Simulation summary

compound, symmetry, functional, remark, E_form [eV per atom], lab value
Sn₃CdO₄, Amm2, DFT (LDA), doubtful: it includes the strain energy of another functional's geometry, -1.38, -
Ti3Rh2In3, P-62m, hybrid DFT (HSE06), doubtful: it includes the strain energy of another functional's geometry, -0.61, -
La₂BiTe, Cmme, DFT (LDA), -, -1.40, -
HgMg₂SeTe₂, C222, r2SCAN+SOC, doubtful: it includes the strain energy of another functional's geometry, -0.77, -
Hf₂MoSnTe₆S₂, P2/m, SevenNet-l3i5 (machine-learned potential), doubtful: it includes the strain energy of another functional's geometry, -0.57, -
calcium zirconate (CaZrO₃), Amm2, DFT (PBEsol), -, -3.27, "CaZrO3 (perovskite, Pnma): formation enthalpy -1766.9 kJ/mol (298.15 K)"
YNiCu, Pmma, hybrid DFT (HSE06), -, -0.31, -
ZrSnTeS₂Se, Cm, DFT (r2SCAN), doubtful: it includes the strain energy of another functional's geometry, -0.89, -
FePt2Mn, Pmmm, rVV10, not the ground state, -0.19, -
CeReIn₅, P4/mmm, TM, -, -0.10, -
CoPdSi, P4/nmm, SevenNet-0 (machine-learned potential), -, -0.63, -
NbWCo₁₀, P312, DFT (PBEsol), -, 0.02, -
AgCd₂GaSe₄, Cm, LAK, doubtful: it includes the strain energy of another functional's geometry, -0.65, -
CdZnO2, P3m1, PBEsol+D3, -, -1.28, -
InScCl6, C2, DFT (r2SCAN), doubtful: it includes the strain energy of another functional's geometry, -1.89, -
LiCa2CuO4, P4/mmm, vdW-DF2, -, -2.38, -
In₃GaN₂Sb₂, Pm, MACE-MPA-0 (machine-learned potential), -, 0.04, -
AgBi₂PSe₂, I4̄m2, DFT (r2SCAN), -, 0.03, -
GaSnBi, I4mm, DFT (r2SCAN), -, 0.22, -
MoNi₇, Fm3̄m, hybrid DFT (HSE06), doubtful: it includes the strain energy of another functional's geometry, 0.20, -
Ba₄PdCuZn₂, P6̄m2, vdW-DF2, -, -0.42, -
Cs₂AgAuS₂, Ama2, optB88-vdW, doubtful: it includes the strain energy of another functional's geometry, -0.78, -
NiFeSb2O8, Cmmm, DFT (r2SCAN), -, -1.46, -
LaAgIn₄Ga₂, P4/mmm, SCAN+rVV10, doubtful: it includes the strain energy of another functional's geometry, -0.38, -
Al₃ScO₆, R3̄, DFT (PBEsol), -, -3.06, -
Au₂In₄Sn, I4mm, OFR2, doubtful: it includes the strain energy of another functional's geometry, -0.05, -
Sr2VO3, C2/m, AM05, doubtful: it includes the strain energy of another functional's geometry, -2.46, -
RuCo₄NiAl₂, R3̄m, RPA@PBEsol, doubtful: it includes the strain energy of another functional's geometry, -0.12, -
ScInO₃, R3̄, MACE-MPA-0 (machine-learned potential), -, -2.61, -
α-LiBi, -, TPSS, -, -0.41, -
VSn3S7Se, P3m1, rVV10, -, -0.53, -
YMnCoGe₂, I4̄m2, DFT (r2SCAN), doubtful: it includes the strain energy of another functional's geometry, -0.55, -